First-principles data

the wurtzite CdS(10-10) surface (3.6 Å film) was studied in PBE+D3(BJ), where its E_vac − E_CBM equals 3.6 eV. In experiments on CdS (P63mc), the electron affinity is 4.5 eV (n-type).
A 2D form of SnGeSSe3 in Cm (1 layer) was studied in r2SCAN+D3(BJ) (remark: doubtful), where its E_vac − E_CBM equals 5.7 eV.